Simulation summary

Within r²SCAN+rVV10, a surface Si atom (bonded to 3 Si, and to N of the adsorbate; 0.4 Å below the adsorbate-free surface's top heavy atom; one of 3 alike) beside reacted Sn(NMe2)4 (split into C6H18N3Sn (on Si) and C2H6N (on Si)) on p(2×2) asymmetric-dimer reconstruction of clean Si(100) (0.85 nm⁻² coverage) (remark: other products may be lower) is found to have a shortest Si–Si bond length of 2.36 Å, a longest Si-Si bond distance of 2.39 Å and a silicon–nitrogen bond distance to the adsorbate of 1.85 Å.